formula & space group & theory & calculated band gap [eV] \\
\hline
Cd2SnO4 & Pbam & r2SCAN meta-GGA & 1.13 \\